[r2SCAN+rVV10] monoclinic NH4La(C2O4)2 (P21/c): elastic constant C11 = 35.4 GPa, elastic constant C12 = 23.8 GPa, elastic constant C13 = 31.4 GPa, elastic constant C22 = 55.9 GPa, elastic constant C23 = 49.3 GPa, elastic constant C33 = 85.7 GPa
[r2SCAN+rVV10] monoclinic Cs4Ge(P2S6)2 (C2/c): elastic constant C46 = 3.0 GPa